Computed values

compound & symmetry & method & ε1 at 633 nm & imaginary part of the relative permittivity at 633 nm \\
\hline
La₂CoRuSi₂ & P4̄m2, tetragonal & r2SCAN & 7.0 & 16 \\
Ta₅Au & Cmmm, orthorhombic & r2SCAN & -5.2 & 22 \\
TiV₅W₄ & P4/mmm, tetragonal & r2SCAN & 1.7 & 22 \\
Ta₂MoRh & Fm3̄m, cubic & r2SCAN & 17 & 28 \\
δ-NiIn & - & r2SCAN & 3.5 & 14 \\
Sr₃Rh₃P & C2/m, monoclinic & r2SCAN & 3.6 & 15 \\
La₂PdTe & Cmcm, orthorhombic & r2SCAN+rVV10 & 4.0 & 8.4 \\
B20 MnSi & P213 & r2SCAN & 9.8 & 17 \\